Relaxed structures from a DFT study of a neutral S atom on Si's site in Cl-covered Si(110)

They can include metastable forms and reference structures, such as a clean host or a free molecule. Learned potentials proposed many of the starting structures, and made any amorphous part.

A slab (Cl12H12SSi107), relaxed in r2SCAN+rVV10 with the first 24 atoms held:
132
Lattice="11.5311 0 0 0 10.8716 0 0 0 30" pbc="T T F"
H 0 0.499 6
H 3.844 0.499 6
H 7.687 0.499 6
H 1.922 3.578 6
H 5.766 3.578 6
H 9.609 3.578 6
H 0 5.934 6
H 3.844 5.934 6
H 7.687 5.934 6
H 1.922 9.014 6
H 5.766 9.014 6
H 9.609 9.014 6
Si 0 1.359 7.217
Si 3.844 1.359 7.217
Si 7.687 1.359 7.217
Si 1.922 2.718 7.217
Si 5.766 2.718 7.217
Si 9.609 2.718 7.217
Si 0 6.795 7.217
Si 3.844 6.795 7.217
Si 7.687 6.795 7.217
Si 1.922 8.154 7.217
Si 5.766 8.154 7.217
Si 9.609 8.154 7.217
Si 3.845 0.001 9.131
Si 7.686 0.002 9.131
Si 1.921 4.072 9.133
Si 5.765 4.086 9.128
Si 9.61 4.072 9.133
Si 0 5.43 9.127
Si 3.842 5.433 9.124
Si 7.689 5.433 9.124
Si 1.921 9.51 9.132
Si 5.765 9.516 9.131
Si 9.61 9.51 9.132
Si 0 10.867 9.125
Si 0 1.343 11.048
Si 5.766 2.658 10.974
Si 0 6.781 11.047
Si 3.85 6.793 11.034
Si 7.68 6.792 11.034
Si 5.765 8.152 11.046
Si 3.835 1.352 11.057
Si 7.696 1.352 11.057
Si 1.917 2.706 11.052
Si 9.614 2.706 11.052
Si 1.921 8.141 11.051
Si 9.61 8.14 11.051
Si 1.924 4.053 12.976
S 5.766 4.067 12.962
Si 9.607 4.053 12.976
Si 0 5.422 12.966
Si 3.761 5.489 12.959
Si 7.769 5.489 12.959
Si 1.922 9.492 12.976
Si 5.766 9.503 12.975
Si 9.609 9.492 12.976
Si 0 10.853 12.967
Si 3.838 10.858 12.966
Si 7.693 10.858 12.966
Si 0 1.34 14.886
Si 3.831 1.34 14.881
Si 7.7 1.34 14.88
Si 1.918 2.701 14.9
Si 9.613 2.701 14.9
Si 0 6.774 14.885
Si 3.854 6.782 14.892
Si 7.677 6.782 14.892
Si 1.922 8.131 14.899
Si 5.766 8.146 14.904
Si 9.609 8.131 14.898
Si 5.766 2.624 15.007
Si 1.922 4.063 16.827
Si 5.766 4.073 16.831
Si 9.609 4.063 16.827
Si 0 5.42 16.803
Si 3.844 5.425 16.805
Si 7.687 5.426 16.805
Si 1.92 9.493 16.83
Si 5.765 9.507 16.826
Si 9.612 9.493 16.829
Si 0 10.855 16.803
Si 3.84 10.859 16.798
Si 7.692 10.858 16.799
Si 0 1.354 18.709
Si 3.844 1.355 18.704
Si 7.688 1.355 18.704
Si 0 6.783 18.715
Si 3.843 6.79 18.713
Si 7.688 6.79 18.713
Si 1.922 2.703 18.756
Si 5.766 2.703 18.752
Si 9.609 2.703 18.756
Si 1.919 8.135 18.758
Si 5.766 8.14 18.753
Si 9.612 8.135 18.758
Si 0 5.403 20.601
Si 3.845 5.405 20.6
Si 7.686 5.405 20.6
Si 0 10.843 20.597
Si 3.845 10.844 20.593
Si 7.687 10.844 20.593
Si 1.923 4.078 20.675
Si 5.766 4.077 20.681
Si 9.608 4.078 20.676
Si 1.922 9.515 20.675
Si 5.766 9.515 20.674
Si 9.609 9.515 20.675
Si 0 1.361 22.456
Si 3.846 1.361 22.454
Si 7.686 1.361 22.454
Si 1.923 2.652 22.544
Si 9.608 2.651 22.544
Si 0 6.796 22.457
Si 3.845 6.797 22.457
Si 7.687 6.797 22.457
Si 1.922 8.089 22.545
Si 5.766 8.091 22.545
Si 9.609 8.089 22.545
Si 5.765 2.656 22.551
Cl 0 0.36 24.24
Cl 3.843 0.352 24.233
Cl 7.688 0.352 24.233
Cl 0 5.794 24.24
Cl 3.847 5.795 24.24
Cl 7.684 5.795 24.24
Cl 1.924 3.264 24.505
Cl 5.766 3.257 24.517
Cl 9.607 3.263 24.505
Cl 1.919 8.697 24.508
Cl 5.766 8.697 24.508
Cl 9.612 8.698 24.508

A slab (Cl11H12SSi107, net moment 1 μB), relaxed in r2SCAN+rVV10 with the first 24 atoms held:
131
Lattice="11.5311 0 0 0 10.8716 0 0 0 30" pbc="T T F"
H 0 0.499 6
H 3.844 0.499 6
H 7.687 0.499 6
H 1.922 3.578 6
H 5.766 3.578 6
H 9.609 3.578 6
H 0 5.934 6
H 3.844 5.934 6
H 7.687 5.934 6
H 1.922 9.014 6
H 5.766 9.014 6
H 9.609 9.014 6
Si 0 1.359 7.217
Si 3.844 1.359 7.217
Si 7.687 1.359 7.217
Si 1.922 2.718 7.217
Si 5.766 2.718 7.217
Si 9.609 2.718 7.217
Si 0 6.795 7.217
Si 3.844 6.795 7.217
Si 7.687 6.795 7.217
Si 1.922 8.154 7.217
Si 5.766 8.154 7.217
Si 9.609 8.154 7.217
Si 0 -0.001 9.13
Si 1.921 4.078 9.131
Si 5.765 4.079 9.127
Si 9.609 4.078 9.131
Si 0 5.436 9.133
Si 3.843 5.435 9.129
Si 7.688 5.435 9.129
Si 1.921 9.513 9.131
Si 5.765 9.514 9.13
Si 9.61 9.513 9.131
Si 3.843 10.87 9.13
Si 7.688 10.87 9.13
Si 0 1.36 11.047
Si 3.843 1.36 11.048
Si 7.688 1.36 11.048
Si 5.765 2.716 11.043
Si 3.843 6.798 11.046
Si 7.688 6.798 11.046
Si 1.921 2.719 11.051
Si 9.61 2.719 11.051
Si 0 6.795 11.053
Si 1.92 8.155 11.052
Si 5.765 8.155 11.051
Si 9.61 8.155 11.052
Si 0 0.002 12.967
Si 3.842 0.002 12.97
Si 7.689 0.002 12.97
Si 1.921 4.079 12.971
Si 5.765 4.08 12.958
Si 9.61 4.079 12.971
Si 0 5.437 12.976
Si 3.843 5.438 12.964
Si 7.688 5.438 12.964
Si 1.92 9.514 12.973
Si 5.765 9.517 12.972
Si 9.61 9.515 12.973
Si 0 1.363 14.887
Si 3.839 1.367 14.886
Si 7.691 1.368 14.886
Si 1.918 2.726 14.897
Si 5.765 2.72 14.873
Si 9.613 2.726 14.897
Si 0 6.795 14.901
Si 3.843 6.802 14.88
Si 7.688 6.802 14.88
Si 1.919 8.155 14.897
Si 5.765 8.161 14.896
Si 9.612 8.155 14.897
Si -0.001 0.001 16.803
Si 3.834 0.004 16.802
Si 7.696 0.004 16.803
Si 1.914 4.088 16.821
Si 5.765 4.097 16.777
Si 9.616 4.088 16.821
Si 3.84 5.445 16.797
Si 7.69 5.445 16.797
Si 0 5.458 16.842
Si 1.92 9.514 16.818
Si 5.765 9.529 16.816
Si 9.609 9.514 16.818
Si 5.765 2.682 18.647
Si -0.001 1.358 18.718
Si 3.829 1.373 18.712
Si 7.7 1.373 18.713
Si 1.906 2.729 18.745
Si 9.623 2.729 18.745
Si 3.853 6.808 18.711
Si 7.676 6.807 18.711
Si 5.765 8.171 18.739
Si -0.001 6.85 18.756
Si 1.939 8.18 18.761
Si 9.59 8.179 18.761
Si 5.764 4.073 20.503
Si 3.869 0.041 20.646
Si 7.661 0.041 20.646
Si 1.89 4.137 20.636
Si 9.639 4.137 20.636
Si 3.844 5.405 20.596
Si 7.684 5.404 20.596
Si 11.53 10.838 20.613
Si -0.001 5.506 20.681
Si 1.959 9.551 20.689
Si 5.765 9.551 20.655
Si 9.57 9.55 20.689
Si -0.001 1.38 22.445
Si 3.878 1.553 22.425
Si 7.652 1.552 22.425
S 5.762 2.875 22.384
Si 1.891 2.736 22.498
Si 9.639 2.736 22.498
Si 3.879 6.768 22.471
Si 7.65 6.768 22.471
Si 5.765 8.12 22.504
Si -0.001 6.903 22.584
Si 1.982 8.122 22.557
Si 9.547 8.122 22.557
Cl 4.018 5.726 24.238
Cl 7.51 5.724 24.238
Cl 11.53 0.437 24.264
Cl 4.08 0.823 24.316
Cl 7.449 0.824 24.316
Cl 1.804 3.447 24.419
Cl 9.726 3.448 24.419
Cl 2.177 8.936 24.435
Cl 5.765 8.886 24.412
Cl 9.352 8.935 24.435
Cl 0 6.122 24.484
